Calculated properties

Q: What does PBEsol give for orthorhombic magnesium orthostannate in Cmc21, orthorhombic?
A: The average volume per atom is 11 Å³ per atom.

Q: What does EAM (force field) give for tetragonal Ag1 Au1 Co4 Zr6 in I4/mmm, tetragonal?
A: The average volume per atom is 18 Å³ per atom.

Task: estimate the HSE06 result for monoclinic As2 Ga3 In1 P2 in Cm, monoclinic.
Answer: average volume per atom 23 Å³ per atom

Q: What does PBEsol give for perovskite NaOsO3?
A: The average volume per atom is 11 Å³ per atom.

Q: What does r2SCAN+D3(BJ)-ATM give for trigonal Ag5 Al6 Au1 Sc6 in P3, trigonal?
A: The average volume per atom is 18 Å³ per atom.

Task: estimate the HSE06 result for tetragonal Cu1 Na1 S4 Sn1 Zn1 in I-4, tetragonal.
Answer: average volume per atom 22 Å³ per atom

Q: What does PBEsol give for tetragonal Ag1 Bi1 Mg1 in P4/nmm, tetragonal?
A: The average volume per atom is 23 Å³ per atom.

Task: estimate the SevenNet-l3i5 (machine-learned potential) result for FePt5Zn4 in P4/mmm.
Answer: average volume per atom 14 Å³ per atom